Calculated properties

formula	space group	observed	functional	shear modulus [GPa]	Young's modulus [GPa]
orthorhombic Ir1 Sr1 Zn1	Cmcm	-	DFT (r2SCAN)	32	86
cubic S2 Zr1	Fd-3m	-	r2SCAN+rVV10	31	76
hexagonal K1 Mo3 Te3	P6_3/m	-	r2SCAN+rVV10	23	56
orthorhombic Ca1 O4 W1	Pbcn	Ca1 O4 W1 (I41/a): Young's modulus = 96 GPa; Ca1 O4 W1 (tetragonal, I41/a): shear modulus = 37.23 GPa (293 K, Hill average of single-crystal elastic constants)	DFT (r2SCAN)	35	91